Calculated properties

Formula	Symmetry	System	Functional	Remark	Result
SiC	P63mc	P on Si's site at the threading edge (a-type) dislocation, 4H polytype, Burgers vector 1/3⟨11-20⟩, line along [0001], glide plane (1-100), lowest core structure found, one defect per 10.1 Å of line	r2SCAN meta-GGA	this method missed its lab check in Si; may not be converged with the cell's size; a better reconstructed core would probably bind less	binding energy to the dislocation (positive if they attract, Fermi level at mid-gap, charge 0 at the core and +1 in the bulk) 1.39 eV; binding energy to the dislocation (positive if they attract, charge +1) 1.08 eV
layered hexagonal (held flat) GaN with Mg on 16.7% of the cation sites and Hf on 16.7% of the cation sites	-	clamped to the wurtzite phase's (0001) plane at +2% biaxial strain, one quasi-random Ga32Mg8Hf8N48 cell	HSE06 on r²SCAN+rVV10 geometries	not checked against measurements	energy relative to the wurtzite film 257.1 meV per formula unit
pristine β-Si$_3$N$_4$(0001)	-	F atom (bonded to Si of the surface; F-surface Si 1.58 Å; one of 2 alike) of the adsorbed product of the step WF5* → WF4* + F* (earlier: WF6 dissociates at its bond to F), adsorption density 0.67 nm⁻²	PBEsol ΔSCF on r²SCAN+rVV10 geometries	its lab check passed, but had no case like this; the surface is metastable, as it has a lower form; the product may have lower forms	core-level F 1s binding energy (from the vacuum level of the adsorbate-free surface, calibrated to one measured line) 691.55 eV
water-solvated [Y(C$_6$H$_4$O$_2$)(OH)(H$_2$O)$_5$] complex	-	dodecahedral, singlet, ligand bound by 2 phenolic O; ligand, in any protonation state: catecholate	ωB97M-V/SMD//B3LYP-D4 with no outer waters	-	HOMO energy -7.131 eV; LUMO energy (may be a diffuse state) 0.528 eV; continuum solvation energy -221.5 kJ/mol; dipole moment 15.72 D
decomposition of AlH(CH$_3$)$_2$* to AlH(CH$_3$)* + CH$_3$* on F-covered Al/Rh-terminated RhAl(110) at 11.9 F/nm²	-	cell cross-section 1.01 nm^2	RPBE//rev-vdW-DF2	the layer has a lower arrangement that the search missed; the surface itself rearranges; may include a further rebuilding of the surface	energy of the transition state relative to the gas-phase reactant -1.63 eV
free-standing ZrO$_2$ slab (parent phase: polar orthorhombic Pca21, orientation: (001), cation layers: 6)	-	polar axis c, 1×2 cell, with 2 × (OH⁻ added on the positive face and H⁺ added on the negative face), doped with 1 N for O and 1 F for O per 53 Å² cell, dopants in the middle layers	r²SCAN on r²SCAN+rVV10 geometries	not checked against measurements	solution energy (taking up HF and NH3 and giving off H2O) 1.647 eV per N
bare α-Al2O3(0001)	-	Si atom (bonded to 2 F, and to O of the surface) of intact adsorbed SiF2, coverage 0.73 per nm²	r²SCAN ΔSCF on r²SCAN+rVV10 geometries	not checked against measurements; partly dissociated, with a bond stretched by over 18%; at best metastable, as a reacted form is lower	core-level Si 2p3/2 binding-energy shift (relative to Si bonded to 2 F in gaseous SiF2) -2.76 eV; initial-state part of the Si 2p3/2 shift (relative to Si bonded to 2 F in gaseous SiF2) -0.50 eV; final-state (screening) part of the Si 2p3/2 shift (relative to Si bonded to 2 F in gaseous SiF2) -2.26 eV
grain-boundary diffusion of Ti along the (10-12)[1-210] symmetric tilt boundary of hcp Ru	-	-	RPBE	the same calculation in r2SCAN missed its lab check	activation energy including any defect formation (along [1-210]) 3.46 eV; activation energy including any defect formation (along [10-1-1]) 3.89 eV
metal-ferroelectric-metal stack of (111)-oriented Pca2_1 Hf$_{0.5}$Zr$_{0.5}$O$_2$ and Rh(111) electrodes at zero bias	-	6 cation planes thick, ordered alloy, fcc Rh strained to fit the film, abrupt single-domain model, polarization counted from cubic fluorite, with 1/2 O removed and 1/2 F added for each outermost cation at its top interface, polarized away from the top interface, at the interface that the polarization points toward	r²SCAN+rVV10	not checked against measurements	distance from the film's outermost cations to the electrode's first plane 2.73 Å; buckling of the electrode's first plane 0.17 Å; Bader charge of the nearer half of the electrode -1.21 e/nm²; mean Bader charge of the film's outermost O -1.25 e; greatest height of the film's O beyond its outermost cations 0.77 Å
monoclinic HfO$_2$(001) hydroxylated to 7.6 bridging OH/nm²	-	reaction O-H* + O-Ta(NtBu)(NEt2)2* → (O)2Ta(NtBu)(NEt2)* + HNEt2 (later ligand exchange; following O-H* + Ta(NtBu)(NEt2)3 → O-Ta(NtBu)(NEt2)2* + HNEt2; the grafted Ta is bonded to two O and one OH of the surface), slab area 1.06 nm² per cell	r²SCAN+rVV10	-	zero-point correction to the activation barrier -0.12 eV; zero-point correction to the reaction energy (to the separated products) -0.01 eV
SiO$_2$/Si(001) stack (structure 3)	-	Si atom (bonded to 1 H at 1.48 Å and 3 Si at 2.34 to 2.35 Å; bonded to the added H; 5.0 Å into the Si from the interface) at a Si vacancy with added 4 H (charge 0; 3.4 Å into the Si from the interface) in a stack	HSE06 ΔSCF	atoms' shifts narrowly missed their lab check; one small model of the interface; the frozen core made Si's shifts 12% too large in test molecules	core-level Si 2p binding-energy shift (relative to the mean line inside the Si without the defect) -0.05 eV
ZrHfO$_4$	Pc, No. 7	pair made of substitutional La on the Hf site and substitutional Ti on the Hf site, ordered alloy, lowest-energy configuration for each charge state	r2SCAN meta-GGA	the pair may not be bound; not checked against measurements	relaxation volume (charge -2, Fermi level at the valence band top) 14.7 Å³; relaxation volume (charge -2, Fermi level at the conduction band bottom) 10.5 Å³
InP	F-43m, No. 216	ordered alloy with Be substituting for 1 of 8 In atoms, charge-neutral In$_7$BeP$_8$ cell with F-43m symmetry, sheared on the (111) plane in the [11-2] direction, remaining stresses relaxed to zero	HSE06 on r²SCAN geometries	on a coarse k-mesh that may miss the band edges	band gap (from the highest filled to the lowest empty level, so zero if the guest adds carriers, at r2SCAN's highest stress) 0.00 eV
a-InGaO (In:Ga = 1:2)	-	O atom (neighbours Ga at 1.86 Å (which has 5 O), In at 2.09 Å (5 O), In at 2.10 Å (5 O)), sample 3, generated by quenching, no defect introduced, smeared by 1 eV, energy axis anchored to the peak position measured for ZnO	r²SCAN with half a core hole	such values missed their lab check; a learned potential made the glass	onset of the O K-edge absorption (where the cross-section reaches 0.25 Mb) 531.69 eV; centroid of the O K-edge absorption (over 528 to 548 eV) 538.93 eV; peak energy of the O K-edge absorption (1st of 4 peaks) 533.2 eV; peak energy of the O K-edge absorption (2nd of 4 peaks) 535.3 eV; peak energy of the O K-edge absorption (3rd of 4 peaks) 538.0 eV; peak energy of the O K-edge absorption (4th of 4 peaks) 546.1 eV
reaction Mo(CH3NCH2)(N(CH3)2)3* → Mo(N(CH3)2)3* + CH3NCH2* on Mo/Si-terminated tetragonal MoSi2(110)	-	-	RPBE//rev-vdW-DF2	-	activation barrier from the adsorbed reactant 0.73 eV
amorphous SiO2 with 4.1 OH per nm²	-	reaction O-H* + O-VO(OiPr)2* → (O)2VO(OiPr)* + iPrOH (later ligand exchange; following O-H* + VO(OiPr)3 → O-VO(OiPr)2* + iPrOH; the grafted V is bonded to one O of the surface), 1.45 nm² cell	transition-state theory on RPBE//r²SCAN+rVV10	r2SCAN+rVV10 missed its lab check on barriers; one patch of a glass that a learned potential made	log10 of the rate constant of crossing the barrier in s⁻¹ (100 °C) 1.4; log10 of the rate constant of crossing the barrier in s⁻¹ (200 °C) 3.7; log10 of the rate constant of crossing the barrier in s⁻¹ (300 °C) 5.1; log10 of the rate constant of crossing the barrier in s⁻¹ (400 °C) 6.1
unmodified palladium (111)	-	ordered monolayer of the carboxylic acid C5H10O2 (R-COOH → RCOO* + ½ H2, R = butyl), 1-molecule cell, 5.09 molecules/nm²	optB88-vdW on rev-vdW-DF2 geometries	not checked against measurements; r2SCAN+rVV10's magnetism here may be an artefact; noisy by about 0.05 eV	work function of the uncoated surface 5.59 eV
splitting of the Zn(OH)(H$_2$O)$_2$-OSn(OH)$_3$ cluster at its Zn-O linkage by HF$_2$⁻ in aqueous medium (model for IGZO, ITO and other In, Ga, Zn or Sn oxides)	-	pathway other than the lowest located, new ligand first coordinates at the metal center, 3 additional waters treated explicitly, 1 molar etchant	PBE0-D3(BJ)/SMD//B3LYP-D4	this method missed its lab check; the metal has fewer neighbors than in many solids, so may react far more easily than its film; the metal may hold too few waters; ωB97M-V's barriers on metals are below measured ones; forms with a further bridge, which can be much lower, were left out	Gibbs energy barrier at 25 °C (largest rise from the reactants or any minimum reached first) 45.9 kJ/mol
aqueous-phase scission of the tantalum–oxygen bond in TaO(OH)$_2$-OTaO(OH)$_2$ (a molecular model for Ta$_2$O$_5$) by H$_2$O$_2$ (whose oxygen–oxygen bond stays intact)	-	3 extra explicit H2O, [etchant] = 1 M, incoming ligand coordinates to the metal first	r²SCAN-D4/SMD//B3LYP-D4	this method missed its lab check; includes the metal's uptake of water; the metal may hold too few waters; forms with a further bridge, which can be much lower, were left out	Gibbs energy of the fourth transition state relative to the separated reactants (Ta-O breaks and H transfer, 25 °C) -63.0 kJ/mol; Gibbs energy of the product complex relative to the separated reactants (25 °C) -79.6 kJ/mol
clean anatase TiO$_2$(101)	-	reaction ZrCl4 → ZrCl3* + Cl* (dissociative adsorption), slab area 1.16 nm² per cell	r²SCAN+rVV10	-	length of the new Zr-O bond in the product 1.94 Å; length of the new Cl-Ti bond in the product 2.24 Å
interstitial oxygen near the interfaces of SiO$_2$ with the two polar faces of GaN	-	5.1 Å into the GaN from interface 2, the N face, (000-1), of GaN against SiO2, bonded to 4 Ga at charge +2, bonded to 3 Ga at charge -2	HISS	one site in one model; a metastable level in HSE06; includes a wider rearrangement of the stack; the defect moves or rebonds away from this site; the same calculation in HSE06 missed its lab check	transition level above valence band of GaN (+2/0) 1.99 eV
amorphous Ga-Zn oxide (Ga:Zn = 5:1)	-	Zn atom (bonded to 4 O; 3.79 Å from the defect) at an O vacancy with one H 2.8 Å away (charge -1; as H on metal; the missing O was bonded to 3 Ga; the metals nearest to the vacant site are Ga at 1.5 Å, Ga at 1.6 Å, Ga at 2.3 Å, Ga at 2.9 Å and Ga at 3.1 Å)	LAK on r²SCAN geometries	such values missed their lab check; a learned potential made the glass; metals trap two of the electrons	quadrupole coupling C_Q of ⁶⁷Zn 13.4 MHz
vacant oxygen site near the boundary between the Al$_2$O$_3$ overlayer and gallium-terminated GaAs(001)	-	0.1 Å into the amorphous Al2O3 from interface 2, the lower cation-terminated (001) face of GaAs against Al2O3, at a site bonded to 1 Al + 2 Ga	TASK	one site in one model; a lower structure may be missing; the same calculation in HSE06 missed its lab check	transition level above valence band of GaAs (+2/0) 0.10 eV
the reaction NiCp(NO)* → Ni(cyclo[CCHCHCHCH])(NO)* + H* on Al-terminated Ni2Al3(10-11)	-	-	harmonic transition-state theory on RPBE//rev-vdW-DF2	it probably has a faster way to split; only an estimate, as no saddle converged; further bonds break past the saddle	log10 of the forward rate constant in s⁻¹ (200 °C) 7.5; log10 of the forward rate constant in s⁻¹ (300 °C) 8.6; log10 of the forward rate constant in s⁻¹ (400 °C) 9.4; log10 of the backward rate constant in s⁻¹ (300 °C, per site at unit coverages) 8.4; log10 of the reaction probability per collision from the gas (300 °C) 0.0